Simulation summary

Crystal, Method, Remark, Adatom binding energy relative to the free atom (negative = bound) [eV]
lone Mo adatom on two epitaxial Ir monolayers strained to the in-plane lattice of the underlying Ru(0001), RPBE, the same calculation in r2SCAN+rVV10 missed its lab check on metal adatoms; the added element's arrangement is assumed, -5.072